Simulation summary

With derived from HSE06, and from the study of self-trapping (r2SCAN+rVV10, with the carrier's self-interaction removed), with any spin-orbit correction, we obtain for Ge₂N₃H (Cmc2₁) a calculated band gap, with any spin-orbit shift, less the depth of the self-trapped hole's level of 3.49 eV.
Calculations on tetragonal AGS with r2SCAN+rVV10 yield a calculated band gap of 1.57 eV. As measured, AgGaS2 (I-42d) has a band gap of 2.64 eV (chalcopyrite).
With r²SCAN, we obtain for a (110)-oriented ScW₂₄Mo₇ surface (Fm3̄m) a surface energy of 3.31 J/m².
With r2SCAN+rVV10, we obtain for Mg2ZnAs2 (P3m1) a density of 4.44 g/cm³, an energy above competing phases of 4 meV/atom and a cohesive energy of 2.89 eV/atom.
Calculations on ordered MgTe₀.₇₅Se₀.₂₅ (P4̄m2) with NEVPT2 yield an energy of Co²⁺'s ⁴T1(F) band of 0.665 eV and an energy of Co²⁺'s ⁴T1(P) band of 2.26 eV.
With the RPA on formation and cohesion (on r2SCAN's orbitals), we obtain for Au₅In (R32) a cohesive energy by the RPA of 3.26 eV per atom.
With r²SCAN, we obtain for Ba4SnRu3O12 (R-3m) (remark: the magnetic order is undecided) a net magnetic moment of 0.00 μB per atom.
With r2SCAN+rVV10, we obtain for 1T-ZrTe2 (P-3m1) an exfoliation energy of 21.28 meV/Å².
With r²SCAN, we obtain for La2MgSnO6 (P21/c) a density-of-states mass of the electrons of 0.68 mₑ, a density-of-states mass of the holes of 1.72 mₑ, an electrons' least distance to the next band, among the states near their edge of 0.47 eV, an electron mass in the lightest direction of 0.58 mₑ, an electron mass in the heaviest direction of 0.84 mₑ and a distance from the electrons' edge to the other spin's of 0.00 eV.
Calculations on Pd8GeSe15O40 (P1) with HSE06+D3 yield a net magnetic moment of 0.00 μB per atom.
With r²SCAN, we obtain for Sc₂IrO₆ (P321) a density of 5.97 g/cm³, an energy above competing phases of 25 meV/atom and a cohesive energy of 6.02 eV/atom.
Calculations on K₂MgSnO₄ (I4̄) with r²SCAN yield a net magnetic moment of 0.00 μB per atom.